bare buckled-dimer Ge(100)-p(2×2) vs a-SiO2 (4.1 OH/nm²), initial uptake of AsH3 with no inhibitor, at 10 Pa precursor; transition-state theory on HSE06-D3(BJ)//r²SCAN+rVV10 (no better than guessing on published processes) (remark: r2SCAN+rVV10 missed its lab check on sticking probabilities; first steps on ideal surfaces, not a film's selectivity; one patch of a glass that a learned potential made; the limits are for a further step that takes 1 s or no time; the slab has a lower form; this approach missed its lab check on selectivity; uptake on bare Ge may be too low); lower limit on log10 of the uptake rate on the bare Ge surface normalized to that on SiO2 at 400 °C 11.9; lower limit on log10 of the uptake rate on the bare Ge surface normalized to that on SiO2 at 500 °C 8.7; lower limit on log10 of the uptake rate on the bare Ge surface normalized to that on SiO2 at 600 °C 6.2; upper limit at 400 °C of log10(uptake rate on bare Ge / uptake rate on SiO2) 20.2; upper limit at 500 °C of log10(uptake rate on bare Ge / uptake rate on SiO2) 17.7; upper limit at 600 °C of log10(uptake rate on bare Ge / uptake rate on SiO2) 15.8
reaction N(CH3)2* + NH3* → HN(CH3)2* + NH2* on N-terminated ε-TaN(10-11); rev-vdW-DF2 (remark: this method missed its lab check); barrier height from the separately adsorbed reactants 1.10 eV
fluorinated α-Al2O3(0001), with 5.1 terminal F and 5.1 bridging F per nm², surface Al atom (bonded to 2 F and 2 O; 1.6 Å below the surface's top heavy atom; one of 7 alike); r²SCAN+rVV10; shortest Al-F bond distance 1.63 Å; maximum bond distance r_max(Al–F) 1.87 Å; Al-O bond distance 1.75 Å
otherwise clean Si(001)-(2×1) with one C substituent in the nearest equivalent top site unbonded to the site, reaction SiH2Cl* → SiH2* + Cl* (decomposition of an adsorbed fragment; the group's Cl moves to a surface Si atom that is three or more bonds from its site, and its Si atom bonds to a surface Si atom that is two bonds from its site) at the two atoms of one dimer (Si-SiH2Cl and Si-Cl), surface supercell of 2.36 nm²; r²SCAN+rVV10 (remark: not checked against measurements); energy of reaction to the product, lowest-energy site found -0.84 eV
pristine Ge(001)(2×1), band of the Si-H stretch of SiH3 bonded to Si (the lower in wavenumber of 2 such; one mode per cell) at the reacting site after the step Si2H6(g) → Si2H5* + H* (at neighbouring atoms of two dimers in one row (bare Ge and bare Ge)), simulation cell of 2.6 nm²; rev-vdW-DF2 (remark: the product may have lower forms); band position (harmonic approximation) 2054 cm⁻¹
the Σ5 (110)/(7-10)[001] asymmetric tilt grain boundary in fcc Ir; PBEsol (remark: not checked against measurements); work of separation 5.04 J m-2
reaction MoO2Cl2(g) + 3/2 HCHO(g) → Mo(s) + 3/2 CO2(g) + 2 HCl(g) + 1/2 H2O(g); r²SCAN+rVV10//rev-vdW-DF2 (remark: this method missed its lab check, putting depositions too far uphill); ΔE_el for the reaction -0.11 eV; free energy of reaction, ΔG_r, at 200 °C and a partial pressure of 1 bar for each gas -0.93 eV; free energy of reaction, ΔG_r, at 300 °C and a partial pressure of 1 bar for each gas -1.08 eV; free energy of reaction, ΔG_r, at 400 °C and a partial pressure of 1 bar for each gas -1.24 eV
SiHOC(CH3)(CHC(CH3)(O)) on the Co/Si-terminated CoSi(100) surface; RPBE//rev-vdW-DF2 (remark: the same calculation in rev-vdW-DF2 missed its lab check); reaction energy of formation from gaseous CH4, H2O, SiH4 and H2 5.56 eV
SiOCH model surface of methylated a-SiO2 (2.8 Si-CH3/nm², 1.4 OH/nm²), butylsilane adsorbed, supercell area of 1.45 nm²; transition-state theory on HSE06-D3(BJ)//r²SCAN+rVV10 (remark: not checked against measurements; one patch of a glass that a learned potential made; the slab may have a lower form); Arrhenius activation energy E_a,des for desorption of the intact molecule, T = 250 °C 0.62 eV; log10 of the rate coefficient for molecular desorption in s⁻¹ at 150 °C 10.0; log10 of the rate coefficient for molecular desorption in s⁻¹ at 250 °C 11.4; log10 of the rate coefficient for molecular desorption in s⁻¹ at 350 °C 12.4; log10 of the rate coefficient for molecular desorption in s⁻¹ at 450 °C 13.0
hydroxylated w-ZnO(0001) with a bridging OH coverage of 5.6 nm⁻², C atom (in C3H9Si; bonded to 3 H and Si; one of 3 alike) of reacted SiMe3Cl (split into C3H9Si (on O) and Cl (on Zn)), adsorbed at a surface density of 0.92 × 10¹⁴ per cm²; r²SCAN ΔSCF on r²SCAN+rVV10 geometries (remark: not checked against measurements; the slab has an unscreened polarization field; other products may be lower); ΔBE(C 1s) vs. C bonded to 3 H and 1 Si in Me3SiCl(g) -2.81 eV; initial-state part of the C 1s shift (relative to C bonded to 3 H and Si in gaseous SiMe3Cl) -1.64 eV; final-state (screening) part of the C 1s shift (relative to C bonded to 3 H and Si in gaseous SiMe3Cl) -1.17 eV
α-Ga2O3 in R-3c, Mo_{Ga}, defect charge +3, conc. 1E20 cm-3, temp. 300 K, relaxation-time approx., w/o free-carrier scattering; HSE06 (partly with r²SCAN force constants) + T-matrix and Boltzmann transport (remark: the same calculation in r2SCAN missed its lab check on dopants that give free carriers; the defect's scattering is probably a little low; the change in the bonds probably reaches beyond the atoms calculated); phonon frequency f_50 at 50% of the accumulated κ_ph 2.4 THz; phonon MFP at 50% thermal conductivity accumulation 57 nm
otherwise H-passivated Si(001)-(2×1) surface, band of the antisymmetric Si-H stretch of SiH3 bonded to Si (2 modes per cell) at the reacting site after the step Si2H6(g) → SiH3* + SiH3* (at the two atoms of one dimer (bare Si and bare Ge)), simulation cell of 2.4 nm²; PBEsol (remark: the product may have lower forms); ω_harm (intensity-weighted mean) 2142 cm⁻¹
gas-phase dissociation ZnH(tBu) → Zn(tBu) + H; B2GP-PLYP-D3(BJ)//ωB97X-D3(BJ) (remark: not checked against measurements); bond dissociation energy (BDE) at 0 K 3.08 eV
MeCpH adsorbed on Ru(0001), MeCpH: 1-methylcyclopentadiene; RPBE//rev-vdW-DF2 (remark: the same calculation in rev-vdW-DF2 missed its lab check on binding energies); harmonic free energy of adsorption at 10 Pa and 200 °C 0.71 eV; harmonic free energy of adsorption at 10 Pa and 300 °C 1.00 eV; harmonic free energy of adsorption at 10 Pa and 400 °C 1.28 eV
SiO2 on Si0.75Ge0.25(110) strained to Si, O atom (bonded to 2 Si at 1.62 to 1.63 Å with an angle of 131°; 5.9 Å into the amorphous SiO2 from the interface) in a stack; PBEsol ΔSCF on HSE06 geometries (remark: atoms' shifts narrowly missed their lab check; one small model of the interface); core-level shift (CLS) of O 1s from its mean binding energy at interior sites of the amorphous SiO2 0.07 eV; O 1s binding energy shift without final-state screening, measured from the average line inside the amorphous SiO2 0.05 eV; core-hole screening contribution to the O 1s shift with respect to the average line in the interior of the amorphous SiO2 0.02 eV
aqueous conversion of [Cu(OH)3(H2O)] (square planar, singlet) to [Cu(OH)3(H2O)2] (square pyramidal, singlet), balanced with H2O(l); r²SCAN-D4/SMD//B3LYP-D4 with no outer waters (remark: not checked against measurements); standard Gibbs free energy change at 25 °C 2.5 kJ mol⁻¹
YAl2Ge2 in P-3m1, r2SCAN structure; r²SCAN with spin–orbit coupling; ballistic-limit conductance per cross-sectional area, current crossing the (0001) plane 0.144 ×10¹⁵ S/m²; ballistic-limit conductance per cross-sectional area, current crossing the (10-10) plane 0.506 ×10¹⁵ S/m²; ballistic-limit conductance per cross-sectional area, current crossing the (11-20) plane 0.513 ×10¹⁵ S/m²; ballistic-limit conductance per cross-sectional area, current crossing the (10-11) plane 0.453 ×10¹⁵ S/m²
gaseous SnMe3(SiMe3); PBE0-D3(BJ); μ 0.76 D; ε_HOMO -6.62 eV; computed HOMO/LUMO gap, ΔE_H-L 6.29 eV; zero-point vibrational energy (ZPVE) 574.7 kJ mol⁻¹; standard entropy S° at 298 K 540 J/(mol K); harmonic wavenumber of the strongest infrared band 776 cm⁻¹
an isolated pair of neutral Mo and Ir atoms, lowest electronic state found, the interaction energy over the bare nuclei's repulsion; scalar-relativistic r²SCAN (remark: not checked against measurements); screening function at an interatomic distance of 0.8 Å 0.0114; screening function at an interatomic distance of 0.9 Å 0.00758; screening function at an interatomic distance of 1 Å 0.00503
hydroxylated (-111) surface of monoclinic HfO2 with 2.3 terminal and 2.3 bridging OH groups per nm², Mo atom (in C5MoO5; bonded to 5 C, and to O of the surface) of the adsorbed product of the step Mo(CO)6 → Mo(CO)5* + CO, adsorbed at a surface density of 0.76 × 10¹⁴ per cm²; r²SCAN ΔSCF on r²SCAN+rVV10 geometries (remark: its lab check passed, but had no case like this; its calibration, in a metal, may not carry over; the product may have lower forms; less sure for a transition metal in a compound); E_B(Mo 3d5/2) (adsorbate-free surface E_vac = 0, calibrated to one experimental line) 233.56 eV
A-type La2O3, Cd_{La}, best-case growth conditions for incorporation, μ_Cd = -1.42 eV and μ_La = -7.53 eV with the elemental standard states as zero; r²SCAN with HSE06 band edges (remark: not checked against measurements); E_f(q = +1, E_F = E_VBM) 0.51 eV; E_f(q = -1, E_F = E_VBM) 2.79 eV; E_f(q = -2, E_F = E_VBM) 7.14 eV; E_f(q = -3, E_F = E_VBM) 11.36 eV; energy of defect formation with the Fermi level at the gap centre 0.14 eV
bare Co(0001) versus amorphous SiO2 with 4.1 OH per nm², initial uptake of HfI4 with no inhibitor, precursor at 10 Pa; transition-state theory on rev-vdW-DF2//r²SCAN+rVV10 (no better than guessing on published processes) (remark: this method missed its lab check on sticking probabilities; first steps on ideal surfaces, not a film's selectivity; one patch of a glass that a learned potential made; the reference surface relaxed to a lower form; the slab has a lower form; this approach missed its lab check on selectivity; uptake on Co(0001) may be too high); decadic logarithm of the uptake rate ratio r(Co(0001))/r(SiO2) at 150 °C 0.0; decadic logarithm of the uptake rate ratio r(Co(0001))/r(SiO2) at 250 °C 0.0; decadic logarithm of the uptake rate ratio r(Co(0001))/r(SiO2) at 350 °C 0.2
clean Rh(111) surface, C atom (in C6H18N3Si; bonded to 3 H and N; C-N 1.45 Å) of reacted SiH(NMe2)3 (split into C6H18N3Si (on Rh) and H (on Rh)), adsorbed at a surface density of 1.01 × 10¹⁴ per cm²; PBEsol ΔSCF on r²SCAN+rVV10 geometries (remark: not checked against measurements; other products may be lower; the hole is probably overscreened in this small cell); ΔBE(C 1s) vs. C bonded to 3 H and N in SiH(NMe2)3(g) (adsorbate-free surface work function added) -0.47 eV
YNiGa in Pnma, r²SCAN geometry, b < a < c setting; r²SCAN with spin–orbit coupling; ballistic-limit conductance per cross-sectional area, current crossing the (001) plane 0.364 ×10¹⁵ S/m²; ballistic-limit conductance per cross-sectional area, current crossing the (100) plane 0.467 ×10¹⁵ S/m²; ballistic-limit conductance per cross-sectional area, current crossing the (010) plane 0.524 ×10¹⁵ S/m²; ballistic-limit conductance per cross-sectional area, current crossing the (110) plane 0.527 ×10¹⁵ S/m²; ballistic-limit conductance per cross-sectional area, current crossing the (101) plane 0.437 ×10¹⁵ S/m²; ballistic-limit conductance per cross-sectional area, current crossing the (011) plane 0.492 ×10¹⁵ S/m²